crystal  symmetry  system  method  remark  result
pristine W(110)  -  ordered monolayer of the thiol C6H6S (R-SH → RS* + ½ H2, R = phenyl), 2-molecule cell, 4.04 molecules/nm²  rev-vdW-DF2  not checked against measurements  reaction energy per molecule (from the uncoated surface and the gas, negative if favourable) -2.69 eV; reaction energy per area (from the uncoated surface and the gas, negative if favourable) -10.9 eV/nm²; work function of the uncoated surface 5.10 eV
gas-phase oxidative addition CuCp + NH3 → CuH(NH2)Cp  -  -  ωB97M-V//ωB97X-D3(BJ)  this method missed its lab check on activation energies  activation enthalpy at 298 K (from separated reactants, triplet path) 240.6 kJ/mol
the reaction SiClOC(CH3)(CHC(CH3)(O))* → SiOC(CH3)(CHC(CH3)(O))* + Cl* on Ni/Si-terminated NiSi(010) (axes b < a < c)  -  -  r2SCAN+rVV10//rev-vdW-DF2  the same calculation in rev-vdW-DF2 missed its lab check  activation barrier from the adsorbed reactant 0.75 eV
MgO  Fm-3m  Y on Mg's site, charge +1, no free-carrier scattering, 1e20 defects/cm³  PBEsol (partly with r2SCAN force constants) + T-matrix and Boltzmann transport  the same calculation in r2SCAN missed its lab check on dopants that give free carriers; the defect's scattering is probably a little low  lattice thermal conductivity at 300 K (with only the defect's force-constant change) 45.4 W/(m K)